Cl2Mg, atomically thin sheet, +0.5% equibiaxial in-plane strain | evGW0@r²SCAN (remark: doubtful) | calculated bandgap energy: 10.29 eV
FeIn3Ir4 (space group P4/mmm) | r²SCAN+rVV10 | heat of formation: -0.11 eV/atom
FeMnTi2 (space group P4/mmm), ordered P4/mmm structure with 67% unlike-atom pairs | DFT-PBEsol | N(E) within ~0.4 eV of EF: 0.842 states/eV per atom | spin polarization near the Fermi level: -21.66 % | largest on-site spin moment: 0.466 Bohr magnetons | MCA energy (positive for easy-axis anisotropy): 0.003 meV atom⁻¹ | magnetocrystalline anisotropy constant K (K > 0 for an easy axis): 0.035 MJ/m³ | orbital magnetic moment μL of the most magnetic species: 0.011 Bohr magnetons
S2ScSr (space group Imma), C2/m ordering | DFT-r2SCAN | atomic volume: 22.1 Å³/atom
BrI (space group Cmcm) | HSE06+D3 | longest Br–neighbour distance in the first coordination sphere: 2.713 Å
ordered Cs0.5Na0.5Br (space group P4/nmm), +1.5% biaxial strain in (001), no Poisson relaxation | DFT-HSE06 | calculated direct band gap: 5.178 eV | strain energy per atom: 1.530 meV atom⁻¹ | ⟨σ∥⟩ (tension positive): 0.460 GPa
Co4EuP3 (space group P4/mmm), -1% biaxial strain parallel to (001) | DFT-HSE06 | calculated bandgap energy: 0.00 eV
GeK2PbSe4Sn (space group Cm) | mBEEF (remark: doubtful: it includes the strain energy of another functional's geometry) | heat of formation: -0.71 eV/atom
AgHfSi2 (space group P4/nmm), at the lattice parameters of HfCuSi2 | DFT-r2SCAN | N(E) within ~0.2 eV of EF: 0.329 states/eV per atom | VRH shear modulus G: 101.0 GPa | polycrystalline Young's modulus (Hill): 257.9 GPa | elastic stiffness coefficient c11: 311.6 GPa | elastic stiffness coefficient c12: 185.8 GPa | elastic stiffness coefficient c13: 126.7 GPa
Pb3S2Se (space group C2/c) | DFT-PBEsol | atomic volume: 26.6 Å³/atom
Rb3NiH6 (space group Fm-3m) | DFT-PBEsol | atomic volume: 15.7 Å³/atom
V2CoGa (space group Immm) | PET-OMat-S (machine-learned potential) | atomic volume: 12.6 Å³/atom